Simulation summary

Formula; System; Method; Remark; Stable charge with the Fermi level at the VBM of 4H-SiC [e]; Stable charge with the Fermi level at the CBM of 4H-SiC [e]
V_Si near the Al₂O₃/4H-SiC(0001) interface; in 4H-SiC at a depth of 4.0 Å from its C-face (0001̄) interface with Al₂O₃ (no. 2), 4 C in the site's first shell; HSE; "one site in one model; shallow levels aren't counted; the defect moves or rebonds away from this site; includes a wider rearrangement of the stack; involves a charge that breaks a bond of the interface's own"; 2; -3
H interstitial near the SiO₂/4H-SiC(112̄0) interface; d = 0.1 Å from interface 1 into a-SiO₂, bonding: 1 C (q = +1), 2 Si (q = -1); TASK; "one site in one model; shallow levels aren't counted; its depth differs with its charge"; 1; -1